Simulation summary

r2SCAN+rVV10 gives BaTiTe3 [C2221] a ħω_p (intraband, unscreened) of 1.53 eV, a lowest bare plasma energy over all polarisations of 1.04 eV, an energy of the lowest-lying plasmon of 0.72 eV, a photon-energy span of the clear window above the plasmon of 0.00 eV, a solar absorptance of an opaque sample of 63 % and a luminous transmittance of a 10 nm thick film of 42 %.
r²SCAN predicts that Pd3Bi2 [Ibam] has a ħω_p (intraband, unscreened) of 4.26 eV, a lowest bare plasma energy over all polarisations of 3.88 eV, an energy of the lowest-lying plasmon of 13.65 eV, a −Re(ε)/Im(ε) at a wavelength of 633 nm of 0.36, a solar absorptance of an opaque sample of 35 % and a luminous transmittance of a 10 nm thick film of 23 %.
r²SCAN predicts that Zr6ON5 [C2/m] has a ħω_p (intraband, unscreened) of 6.24 eV, a lowest bare plasma energy over all polarisations of 5.62 eV, an energy of the lowest-lying plasmon of 3.72 eV, a photon-energy span of the clear window above the plasmon of 0.00 eV, a −Re(ε)/Im(ε) at a wavelength of 633 nm of 3.1 and a solar absorptance of an opaque sample of 16 %.
r²SCAN gives PdGa5 [P21/m] a ħω_p (intraband, unscreened) of 5.28 eV, a lowest bare plasma energy over all polarisations of 4.44 eV, an energy of the lowest-lying plasmon of 14.44 eV, a −Re(ε)/Im(ε) at a wavelength of 633 nm of 0.07, a solar absorptance of an opaque sample of 30 % and a luminous transmittance of a 10 nm thick film of 11 %.